DFT results

| compound | case | theory | remark | gauche defect count of the molecular tails [per cell] | number of adsorbate–surface bonds averaged over the molecules [per molecule] | mean O_ads–Au_surf bond length [Å] |
|---|---|---|---|---|---|---|
| (111) face of bare gold | ordered monolayer of the phosphonic acid C12H24F3O3P (R-PO(OH)2 → RPO3H* + ½ H2, R = 12,12,12-trifluorododecyl), 4.58 molecules per nm², 1 per cell | rev-vdW-DF2 | without the herringbone reconstruction | 0 | 2 | 2.28 |